{"compound": "copper silicide (Cu4Si)", "space_group": "I4/m", "system": "+1.5% uniaxial deformation along [001]", "method": "DFT-HSE06", "lowest optical phonon at the zone centre (negative if imaginary) [cm⁻¹]": 117.9}
{"compound": "lithium barium zirconium sulfide (Li2Ba2ZrS5)", "space_group": "C2/m", "system": "(001)-plane biaxial strain: -0.5%", "method": "DFT-HSE06", "computed band gap [eV]": 1.91}
{"compound": "TiNbNi2Zn2 intermetallic", "space_group": "P-3m1", "system": "+1% uniaxial deformation along [1-100]", "method": "r2SCAN+rVV10", "volume [Å³/atom]": 13.3}
{"compound": "Ga5P3As2", "space_group": "Imm2", "method": "DFT-PBEsol", "longitudinal speed of sound in a polycrystal [km/s]": 5.557, "transverse speed of sound in a polycrystal [km/s]": 3.247, "elastic Debye temperature [K]": 388.1}
{"compound": "strontium lead tin oxide (Sr2PbSnO6)", "space_group": "P21/c", "method": "r2SCAN+rVV10", "volume [Å³/atom]": 13.9}
{"compound": "tungsten titanium nitride (WTi5N3)", "space_group": "P3m1", "method": "DFT-r2SCAN", "density of states within about 0.2 eV of the Fermi level [states/eV per atom]": 0.682}
{"compound": "LiCuInAlTe4", "space_group": "I-4", "method": "AM05", "remark": "doubtful: it includes the strain energy of another functional's geometry", "formation energy [eV/atom]": -0.41}
{"compound": "vanadium hafnium niobium carbide (VHfNbC3)", "space_group": "P-3m1", "method": "DFT-r2SCAN", "volume [Å³/atom]": 10.9}
{"compound": "RbMgZnBO3Br2", "space_group": "R3", "method": "DFT-HSE06", "density [g/cm³]": 3.014, "mean distance to the nearest neighbour [Å]": 1.974, "lattice constant a [Å]": 4.991, "lattice constant c [Å]": 30.18, "mean distance from the Rb site to its 6 nearest neighbours [Å]": 3.428}
{"compound": "Ca2MgSbAs", "space_group": "Cmc21", "method": "DFT-r2SCAN", "hole mass (harmonic mean over directions) [m_e]": 0.296, "shear modulus (Hill average) [GPa]": 29.48, "Young's modulus (Hill average) [GPa]": 71.95, "Poisson's ratio (Hill average)": 0.220, "longitudinal speed of sound in a polycrystal [km/s]": 4.730}
{"compound": "KInSi2O6", "space_group": "C2/c", "method": "DFT-r2SCAN", "mean electron effective mass [m_e]": 0.45}
{"compound": "In2Ge2Ga2Te5Se", "space_group": "Amm2", "method": "WC", "remark": "doubtful: it includes the strain energy of another functional's geometry", "energy of mixing from InGeGaTe3 and InGeGaSe3 in the I4mm structure [meV/atom]": 13.47}
{"compound": "TaNb2Te6H3", "space_group": "Cm", "method": "DSH", "computed band gap [eV]": 1.63}
{"compound": "Y2ErAuZn2 intermetallic", "space_group": "P-3m1", "method": "DFT-PBEsol", "volume [Å³/atom]": 21.9}
{"compound": "HgMn3S2Te2", "space_group": "R3m", "method": "PET-OMat-S (machine-learned potential)", "remark": "not the ground state", "volume [Å³/atom]": 27.8}
{"compound": "VPd2Ag", "space_group": "Fmmm", "method": "PET-OMat-S (machine-learned potential)", "volume [Å³/atom]": 15.4}
{"compound": "Ta5Mo intermetallic", "space_group": "Cmmm", "method": "PET-MAD-S 1.6 (machine-learned potential)", "bulk modulus [GPa]": 153}
{"compound": "BaCaAg2Sn2", "space_group": "Imm2", "system": "-1.5% biaxial strain in the (100) plane", "method": "DFT-PBEsol", "density of states within about 0.2 eV of the Fermi level [states/eV per atom]": 0.357, "energy relative to the unstrained cell [meV/atom]": 2.887, "mean in-plane stress, positive in tension [GPa]": -1.226}
{"compound": "hafnium zirconium platinum sulfide (HfZrPtS6)", "space_group": "Cm", "method": "optB88-vdW", "computed band gap [eV]": 1.09}
{"compound": "Rb2Cu2SeTe", "space_group": "P-6m2", "method": "DFT-HSE06", "density [g/cm³]": 4.739, "mean distance to the nearest neighbour [Å]": 2.888, "lattice constant a [Å]": 4.391, "lattice constant c [Å]": 10.59, "mean distance from the Rb site to its 12 nearest neighbours [Å]": 3.666}
{"compound": "cesium potassium lithium phosphide (Cs3KLi2P2)", "space_group": "Pm", "system": "+3.38% shear, axes [001] and [010]", "method": "r2SCAN+D4", "lowest optical phonon at the zone centre (negative if imaginary) [cm⁻¹]": 38.83, "mean electronic relative permittivity": 5.480, "long-wavelength refractive index (mean over directions)": 2.341}
{"compound": "silver scandium telluride (AgScTe2)", "space_group": "P-4m2", "method": "DFT-r2SCAN", "volume [Å³/atom]": 34.0}
{"compound": "SnGe5C2", "space_group": "Cmm2", "system": "at 4 gigapascals", "method": "DFT-PBEsol", "remark": "doubtful: the cell's symmetry or starting geometry may have kept it from a lower structure", "lattice constant a [Å]": 7.021, "lattice constant b [Å]": 7.375, "lattice constant c [Å]": 5.334, "density [g/cm³]": 6.082, "mean distance to the nearest neighbour [Å]": 2.151, "shortest distance from Ge to its first shell of neighbours [Å]": 2.052}
{"compound": "Be5Se2Te3", "space_group": "I-4m2", "method": "DFT-r2SCAN", "volume [Å³/atom]": 20.4}